Simulation summary

A surface N atom (bonded to 2 H and Hf, and to Sn of the adsorbate; 0.5 Å above the adsorbate-free surface's top heavy atom) beside reacted Sn(NMe2)4 (turned into C8H25N4Sn (with H from the slab, on Hf and N)) on amine-functionalized monoclinic HfO₂(001) bearing 3.8 bridging NH₂ and 3.8 bridging OH groups per square nanometer (surface coverage 0.95 nm⁻²) was studied in r2SCAN+rVV10 (remark: the surface is metastable, as it has a lower form; other products may be lower), where its shortest bond length N-H equals 1.01 Å, its longest bond length N-H equals 1.02 Å, its bond length N-Hf equals 2.27 Å and its bond length N-Sn (to the adsorbate) equals 2.22 Å.
Within r2SCAN molecular dynamics, one impact of a neutral 50 eV Ar atom on Si(100)-2×1 fully covered by F-Si-Si-F dimers (θin = 0°, aimed 0.1 Å from the midpoint of the largest gap between the top atoms, along a line 1.89 Å from Si 1.2 Å deeper than the top and 0.15 Å from Si 2.5 Å deeper than the top, surface at 0 K) (remark: the slab is thin for this impact; one trajectory, not a mean) is found to have a greatest depth of the Ar (below the host's highest atom, negative above it) of 3.51 Å.
Within TASK, N on Si's site near the interface of pseudomorphic Si0.75Ge0.25 on Si(001) (7.2 Å from interface 1 on the Si side) (remark: one site in one model; one charge is only metastable; the same calculation in HSE06 missed its lab check) is found to have a transition level above valence band of Si0.75Ge0.25 (+1/0) of -0.09 eV.
a single Mn adatom on Cu(110) under 3% of biaxial compression was studied in transition-state theory on PBEsol with r2SCAN+rVV10's prefactor (remark: not checked against measurements), where its rate per path of hopping in the easiest direction (25 °C) equals 2.4e+09 s⁻¹, its rate per path of hopping in the easiest direction (100 °C) equals 9.4e+09 s⁻¹ and its rate per path of hopping in the easiest direction (250 °C) equals 4.4e+10 s⁻¹.
adsorbed CCH₂CC(O)O on Ir(100) was studied in rev-vdW-DF2 (remark: this method missed its lab check), where its formation energy (against CH4(g), H2O(g) and H2(g)) equals 4.05 eV.
Within rev-vdW-DF2, the reaction Ru(PF3)2* → Ru(PF3)* + PF3* on Ru/Si-terminated CsCl-type RuSi(110) precovered with 14.4 Si per nm² (0.97 nm² cell) (remark: this method missed its lab check on clean surfaces' barriers; the barrier may be too high, as the path starts above the reactants' lowest state; the surface itself rearranges; the clean surface was searched harder than the layer; it binds differently on the clean surface; the clean surface's value is doubtful) is found to have an energy of the transition state less that on the clean surface, both relative to the gas of -0.75 eV.
Within ωB97M-V/SMD//B3LYP-D4, the fifth transition state in the aqueous cleavage of the Si-Si bond of SiH2(NH2)-SiH3 (a cluster model of silicon-rich nitride) by F⁻ (3 further explicit waters, etchant at 1 mol/L, associative path; at this point: H transfer) is found to have an intrinsic atomic orbital charge on the central Si of 1.37 e and an intrinsic atomic orbital charge on the leaving Si of -0.02 e.
Within r²SCAN, Mo2C in Pbcn (ζ-Fe2N-type structure, axes a < c < b, in shear on (010) along [001], other stresses relaxed) (remark: not checked against measurements; approximate; only a few wavevectors were tested) is found to have a true stress at the first instability (an elastic one) of 19.6 GPa and an engineering shear strain at the first instability of 20.1 %.